{"compound": "monoclinic Ga2F3", "space_group": "C2/m", "system": "at 4 GPa", "method": "DFT (PBEsol)", "average electron effective mass [m_0]": 0.60}
{"compound": "orthorhombic ordered La2S0.5Se2.5", "space_group": "Immm", "method": "DFT (r2SCAN)", "average electron effective mass [m_0]": 0.49}
{"compound": "trigonal HfCSi2O8", "space_group": "P3", "method": "DFT (PBEsol)", "average electron effective mass [m_0]": 0.65}
{"compound": "AlGaSe2", "space_group": "Cm", "method": "mBJ", "remark": "doubtful", "average electron effective mass [m_0]": 0.52}
{"compound": "trigonal InGa3Al4N8", "space_group": "P3m1", "method": "GLLB-SC", "average electron effective mass [m_0]": 0.33}
{"compound": "triclinic C6H11NO2", "space_group": "P-1", "system": "+1.5% uniaxial strain along [010]", "method": "r2SCAN+D3(BJ)-ATM", "remark": "doubtful: a label or description may not fit the structure that was computed", "average electron effective mass [m_0]": 2.38}
{"compound": "monoclinic NO2", "space_group": "P2_1/c", "method": "r2SCAN+D3(BJ)", "remark": "doubtful", "average electron effective mass [m_0]": 4.19}
{"compound": "orthorhombic Al4GeO4", "space_group": "Cmc2_1", "method": "DFT (PBEsol)", "average electron effective mass [m_0]": 0.29}
{"compound": "monoclinic C6N6O3", "space_group": "P2_1", "system": "+1.5% biaxial strain in the (001) plane", "method": "PBEsol+D3", "remark": "doubtful: the cell may not be fully relaxed", "average electron effective mass [m_0]": 2.82}
{"compound": "orthorhombic BiNbO4", "space_group": "Cmc2_1", "system": "+1% uniaxial strain along [100]", "method": "DFT (PBEsol)", "average electron effective mass [m_0]": 0.76}
{"compound": "Sc3GaAl2N6", "space_group": "Cm", "system": "-1.6% uniaxial strain along [001]", "method": "BLYP", "average electron effective mass [m_0]": 0.82}
{"compound": "tetragonal CaTiN2", "space_group": "I-42d", "method": "DFT (r2SCAN)", "remark": "doubtful", "average electron effective mass [m_0]": 1.46}
{"compound": "cubic LiTiRhGe", "space_group": "F-43m", "method": "hybrid DFT (HSE06)", "remark": "doubtful", "average electron effective mass [m_0]": 0.82}
{"compound": "rhombohedral ordered WSe1.5Te0.5", "space_group": "R3m", "method": "r2SCAN+rVV10", "average electron effective mass [m_0]": 0.45}
{"compound": "tetragonal SrCu2O2", "space_group": "I4_1/amd", "system": "+0.75% uniaxial strain along [110]", "method": "hybrid DFT (HSE06)", "average electron effective mass [m_0]": 0.36}
{"compound": "monoclinic Cs2CdSbH", "space_group": "P2_1/m", "method": "mBJ", "average electron effective mass [m_0]": 0.31}